Calculated properties

Mn4V5W in P4/mmm, No. 123 | DFT (r2SCAN) | magnetization M: 0.00 μ_B/atom
Br6K2RbV in R3, No. 146 | hybrid DFT (HSE06) | magnitude of the largest V magnetic moment within atomic spheres: 1.85 μ_B
ScMgNi2 in Fm-3m | DFT (r2SCAN) | elastic tensor component C11: 141 GPa | elastic tensor component C12: 90.9 GPa | elastic tensor component C44: 56.2 GPa
CoPd6V in P4/mmm, No. 123 | DFT (r2SCAN) | Fermi-level density of states: 1.02 per eV per atom